r2SCAN+rVV10 run on bare amorphous Al2O3 substrate, surface Al atom (bonded to 3 O, and to C of the adsorbate; 0.3 Å below the adsorbate-free surface's top heavy atom) beside intact adsorbed CO, coverage 0.90 per nm² (remark: one small patch, and a learned potential made the glass) finished: shortest Al-O bond distance = 1.69 angstrom, maximum Al–O bond length = 1.78 angstrom, length of the Al-C bond to the adsorbed species = 2.14 angstrom